DFT results

- RbIF8 in Amm2: r2SCAN meta-GGA mass per unit volume 3.93 g/cm^3, E_compound − E_competing phases -62 meV per atom, cohesive energy Ec 2.69 eV/atom
- TiNiAl2 in Cmcm: r2SCAN meta-GGA mass per unit volume 4.65 g/cm^3, E_compound − E_competing phases 45 meV per atom, cohesive energy Ec 4.68 eV/atom, density of states at the Fermi energy 0.46 per eV per atom
- monoclinic Cs2CoCrS4 in C2: r2SCAN meta-GGA mass per unit volume 3.55 g/cm^3, E_compound − E_competing phases -17 meV per atom, cohesive energy Ec 3.74 eV/atom
- Al3CrO6 in Cmc21: r2SCAN+U mass per unit volume 4.08 g/cm^3, E_compound − E_competing phases 52 meV per atom
- trigonal MnFeGe in P-3m1: r2SCAN meta-GGA mass per unit volume 7.74 g/cm^3, E_compound − E_competing phases 97 meV per atom, cohesive energy Ec 3.98 eV/atom, density of states at the Fermi energy 0.57 per eV per atom
- rhombohedral Mo3Te3S in R-3: r2SCAN+D4 mass per unit volume 6.82 g/cm^3, E_compound − E_competing phases 36 meV per atom, density of states at the Fermi energy 0.64 per eV per atom
- triclinic MoMn4B5 in P-1: r2SCAN meta-GGA mass per unit volume 6.86 g/cm^3, cohesive energy Ec 5.38 eV/atom, density of states at the Fermi energy 0.33 per eV per atom
- monoclinic Cu2HgGeS4 in Pc: r2SCAN meta-GGA mass per unit volume 5.51 g/cm^3, E_compound − E_competing phases 11 meV per atom, cohesive energy Ec 3.36 eV/atom [experimental value: Cu2HgGeS4 (low-temperature tetragonal, I-42m): density 5.5339 g/cm³ (calculated from X-ray cell)]
- monoclinic CuFeO(AsO4) in C2/c: r2SCAN+rVV10 mass per unit volume 5.03 g/cm^3, cohesive energy Ec 4.60 eV/atom
- rhombohedral LaZr6S8 in R-3: DFT (PBE) mass per unit volume 4.61 g/cm^3, E_compound − E_competing phases 324 meV per atom, cohesive energy Ec 5.82 eV/atom, density of states at the Fermi energy 1.05 per eV per atom
- BaAsCl in Pnma: DFT (PBE) mass per unit volume 4.59 g/cm^3, E_compound − E_competing phases 77 meV per atom, cohesive energy Ec 3.74 eV/atom
- BeTa4N5 in R3m: r2SCAN meta-GGA mass per unit volume 13.02 g/cm^3, E_compound − E_competing phases 78 meV per atom, cohesive energy Ec 7.20 eV/atom, density of states at the Fermi energy 0.24 per eV per atom